| Crystal | Space group | System | Method | Result |
|---|---|---|---|---|
| Au₃RhSc₄ | #47 | - | r2SCAN meta-GGA | volume per atom 18.7 Å³ per atom |
| F₆InPt | #12 | - | HSE06 hybrid DFT | calculated bandgap energy 2.83 eV |
| DyN₃O₉ | #14 | - | r²SCAN+rVV10 | average Dy Bader charge 2.30 e; average N Bader charge 0.90 e; average O Bader charge -0.56 e |
| Ti4GePN2 | P-6m2 | - | r2SCAN meta-GGA | Vzz at the Ge nucleus -19.3 ×10²¹ V/m²; asymmetry parameter η of the Ge EFG tensor 0.00; Ge quadrupolar coupling constant CQ (absolute value) 91.4 MHz; highest Ge NQR frequency 15.2 MHz; Vzz at the P nucleus -2.90 ×10²¹ V/m²; asymmetry parameter η of the P EFG tensor 0.00 |
| Fe₂MoNi₉ | #123 | - | r2SCAN meta-GGA | mean Bader atomic volume of molybdenum 12.7 Å³; mean Bader atomic volume of iron 10.2 Å³; mean Bader atomic volume of nickel 11.1 Å³ |
| AlGaSc | #194 | - | r2SCAN meta-GGA | mean Bader atomic volume of scandium 12.1 Å³; mean Bader atomic volume of gallium 26.9 Å³; mean Bader atomic volume of aluminum 14.1 Å³ |
| Cu₂Hf₃NiZn₃ | #189 | - | r2SCAN meta-GGA | interband contribution to ε2 at 0.5 eV 64; interband contribution to ε2 at 0.75 eV 42; interband contribution to ε2 at 1 eV 23; interband contribution to ε2 at 1.25 eV 16; interband contribution to ε2 at 1.5 eV 21; interband contribution to ε2 at 2 eV 25 |
| O₆Pt₂Zn | #162 | - | r2SCAN meta-GGA | wavelength of the dip in R(λ) 630 nm; dip reflectance 16 % |
| CaGe₂MgPt₂ | #164 | - | r2SCAN meta-GGA | interband contribution to ε2 at 0.5 eV 14; interband contribution to ε2 at 0.75 eV 15; interband contribution to ε2 at 1 eV 22; interband contribution to ε2 at 1.25 eV 21; interband contribution to ε2 at 1.5 eV 13; interband contribution to ε2 at 2 eV 8.1 |
| Hf₂P₃Y | #164 | - | r2SCAN meta-GGA | volume per atom 19.3 Å³ per atom |
| AsBiHfZr | #164 | - | r2SCAN meta-GGA | wavelength of the dip in R(λ) 520 nm; dip reflectance 45 % |
| Ba₄O₁₂Ru₃Sr | #186 | - | r2SCAN meta-GGA | calculated bandgap energy 0.65 eV |
| CuHPO3·2H2O | P21/c | - | r²SCAN+rVV10 | highest spin moment in any atom-centred sphere 0.73 μ_B; total energy of the lowest non-AM ordering minus that of the lowest AM ordering -0.6 meV per magnetic atom |
| AuSnSrZn₂ | #44 | - | r2SCAN meta-GGA | Sn 5p orbital occupancy per atom 3.7; EF-referenced center of mass of the occupied Sn 5p partial DOS -2.89 eV |
| FePdTi₂ | #123 | - | r2SCAN meta-GGA | calculated bandgap energy 0.00 eV |
| Al₄Ga₃GeSr₂ | #115 | - | r2SCAN meta-GGA | Ga 4s orbital occupancy per atom 1.1; EF-referenced center of mass of the occupied Ga 4s partial DOS -6.84 eV; Ga 4p orbital occupancy per atom 2.6; EF-referenced center of mass of the occupied Ga 4p partial DOS -3.07 eV; Al 3p orbital occupancy per atom 2.1; EF-referenced center of mass of the occupied Al 3p partial DOS -3.80 eV |
| Ag₃Al₂La | #191 | - | r2SCAN meta-GGA | N(EF) 0.52 per eV per atom |
| CaGeN2 | I-42d | - | r2SCAN meta-GGA | VB1–VB2 splitting 0.61 eV |
| BRuW | #12 | - | r2SCAN meta-GGA | ε′(633 nm) 15; ε″(633 nm) 26 |
| AuRhZn₂ | #123 | - | r2SCAN meta-GGA | optical absorption per unit volume of a small spherical particle in water between 400 and 700 nm 24 μm²/μm³; optical absorption per unit volume of a small spherical particle in water between 700 and 1350 nm 4.4 μm²/μm³ |
| C₉H₁₃N₅S₂ | #2 | - | r²SCAN+rVV10 shifted to the HSE06 gap | photon energy at which the direct absorption coefficient reaches 1 μm⁻¹ 3.91 eV; calculated E_onset − Eg 0.06 eV; photon energy at which the direct absorption coefficient reaches 10 μm⁻¹ 3.99 eV; α at 589 nm (direct transitions only) 0.00 per μm; photovoltaic efficiency limit of a 0.5 μm film from direct optical transitions 0.1 % |
| Pt₂Sb₂ScY | #6 | - | r2SCAN meta-GGA | volume per atom 22.6 Å³ per atom |
| HLi₃O₄Te | #11 | - | HSE06 hybrid DFT | calculated bandgap energy 5.01 eV |
| La8SbP3Te4 | R-3m | - | r²SCAN+rVV10 | volume per atom 31.5 Å³ per atom |
| TmFe2O4 | C2/m | - | r²SCAN+U | single-crystal elastic constant C44 78.6 GPa; single-crystal elastic constant C55 75.2 GPa; single-crystal elastic constant C66 59.0 GPa; single-crystal elastic constant C15 9.8 GPa; single-crystal elastic constant C25 -5.1 GPa; single-crystal elastic constant C35 -6.5 GPa |
| Ca₅Pb₃ | #186 | - | r2SCAN meta-GGA | E_form -0.69 eV per atom |
| C₁₂H₂₀S₆ | #88 | - | r²SCAN+rVV10 | average C Bader charge -0.08 e; average H Bader charge 0.03 e; average S Bader charge 0.06 e |
| Cs4Nb3Si4O17 | C2/m | - | r2SCAN meta-GGA | Si–O nearest-neighbor distance 1.62 Å; Nb–O nearest-neighbor distance 1.93 Å; Cs–O nearest-neighbor distance 2.82 Å |
| F₅Pu₂ | #15 | - | r2SCAN meta-GGA | magnetic moment per atom 0.00 μ_B/atom |
| CoPdSnTi | #119 | - | r2SCAN meta-GGA | reflectance at 450 nm 51 %; reflectance at 550 nm 49 %; reflectance at 633 nm 49 %; reflectance at 650 nm 49 % |
| Br₆Cs₂FePb | #71 | - | r²SCAN+U+rVV10 | electron mass parallel to the a-axis 1.2 m0; electron mass parallel to the c-axis 1.7 m0; b-axis electron effective mass 2.0 m0 |
| Ni₅PtSn₂ | #139 | 119Sn nuclear gamma resonance (NGR) spectrum | r2SCAN meta-GGA | Sn isomer shift relative to CaSnO₃ or SnO₂ 1.39 mm/s; Mössbauer quadrupole splitting of tin -0.04 mm/s; Vzz at the Sn nucleus 0.49 ×10²¹ V/m²; asymmetry parameter η of the Sn EFG tensor 0.41 |